Simulation summary

According to r2SCAN, a neutral Ag-on-Ni antisite in Ni2AgZnF8 (Cmmm) (24-atom cell) (remark: not the ground state) has a mean radial shift ⟨Δr⟩ of the defect's first neighbours (negative if inward) of 0.185 Å and a maximum host-atom displacement Δr_max of 0.262 Å. According to HSE12, Ni substituting for Co in LaCo (R-3m) (1 in 14) (remark: doubtful: the cells may differ in a second way, such as a distortion that only some of them made, so their differences needn't come from the stated change) has an electronic density of states near the Fermi level (within about 0.4 eV) of 0.627 states/eV per atom. At the HSE06 level, Hg substituting for Zn in ZnY₄Se₃ (Pm-3m) (1 of 4 replaced) (remark: doubtful: it includes the strain energy of another functional's geometry) shows a substitutional energy of -0.39 eV. According to rSCAN, Al₆WNb (C2/m) has an electronic density of states near the Fermi level (within about 0.4 eV) of 0.369 states/eV per atom. At the HSEsol level, the (100) facet of MgSbSe₂I (C2/m) (19.8 Å thick layer) shows a computed minimum direct band gap of 1.516 eV. According to PBEsol, a neutral Ar interstitial in CuMgCa (Pbcm) (24 atoms/cell) has an electronic density of states near the Fermi level (within about 0.4 eV) of 0.511 states/eV per atom. According to vdW-DF-cx, a nanosheet of WTa₄Se₁₀ has an electronic density of states near the Fermi level (within about 0.4 eV) of 0.470 states/eV per atom. According to HLE16, the (110) facet of Ba₄P₂O (Cmce) (16.2 Å thick layer) has a conduction band minimum below the vacuum level of 1.40 eV. At the HSE06 level, In substituting for Ga in SnGaNi (F-43m) (1 of 8 replaced) shows a substitutional energy of 0.33 eV. At the r2SCAN level, F substituting for O in CdGeTeO₆ (P312) (1 of 18 replaced) shows a unit-cell parameter a of 5.110 Å, a lattice constant c of 4.854 Å, a mean distance between the dopant and its 2 nearest neighbours of 2.165 Å and a lattice volume change on a per-atom basis of 1.935 %. At the r2SCAN level, Sn substituting for Sb (site 2 of 2) in GaIn₃P₂Sb₂ (P1) (1 of 8 replaced) shows a substitutional energy of 0.81 eV. According to MACE-MPA-0+D3(BJ) (machine-learned potential), a neutral O interstitial in MgZn2S3 (Cmc21) (48-atom cell, from the pure elements) has a formation energy of -1.06 eV. At the PBEsol level, GaFe₆Ge (Fm-3m) shows a formation enthalpy of -0.14 eV/atom. At the PBEsol level, a (100)-oriented film of Ga₂Ni₂Ca (around 8 angstroms thick, outermost calcium swapped out for strontium) shows an electronic density of states near the Fermi level (within about 0.2 eV) of 0.578 states/eV per atom. According to r2SCAN+D3(BJ), As substituting for Ge in orthorhombic CuGeO₃ (1 of 8 replaced) (remark: not the ground state) has a substitutional energy of 2.24 eV. At the LDA level, Al₄TaTi (I-4m2) shows an electronic density of states near the Fermi level (within about 0.4 eV) of 0.504 states/eV per atom. At the HSE06 level, Zn substituting for Cu (next to 1 Co, 1 Cu and 6 Sn) in Sn₆Cu₃Au₂Co (P3m1) (1 of 9 replaced) (remark: doubtful: it includes the strain energy of another functional's geometry) shows a substitutional energy of -0.02 eV. According to r2SCAN, the (10-10) facet of AlNi₂Nb (P6₃/mmc) (10.4 Å thick layer) has an electronic density of states near the Fermi level (within about 0.2 eV) of 0.846 states/eV per atom. According to HSE06, Al₂Ga₃B₁₀P₁₅ (P1) (closely spaced impurity pair) has a unit-cell parameter a of 5.942 Å, a b of 8.385 Å, a lattice constant c of 9.054 Å and a minimum distance between the two aluminum atoms of 3.345 Å. At the HSE06 level, the (0001) facet of Sc₃YMg₃ (P6₃/m) (5.2 Å thick layer) shows a workfunction of 3.59 eV. At the PBEsol level, the (101) surface of Zr4CuGa (P4/mcc) (4.1 Å film) shows a surface energy per unit area of 1.82 J/m². According to LDA, a neutral Sb-site vacancy in SnCs₂Sb₂ (C2/c) (supercell size: 30 atoms, reference: pure elements) (remark: doubtful: it includes the strain energy of another functional's geometry) has a formation energy of 1.11 eV. At the r2SCAN+D3(BJ) level, a neutral S vacancy (next to 3 Hf) in HfSnS2Te2 (P3m1) (24-atom cell) shows an electronic density of states near the Fermi level (within about 0.4 eV) of 0.347 states/eV per atom. At the PET-OMat-S (machine-learned potential) level, the (10-10) surface of CoAuCuSn3 (P-3m1) (7.0 Å film) shows a surface energy per unit area of 0.73 J/m².